Ba₈RhPt₂In [No. 10]
functional: r²SCAN
V/N: 46 Å³ per atom

Sr₂Cu₄AgGe₃ [No. 115]
functional: r²SCAN
unscreened plasma energy of the conduction electrons: 4.36 eV
minimum unscreened plasma energy over polarizations: 2.65 eV
lowest plasmon energy: 13.10 eV
plasmonic quality factor −ε_1/ε_2 at 633 nm: 0.49
total solar absorptance of an opaque surface: 39 %
daylight transmittance of a 10 nm film: 37 %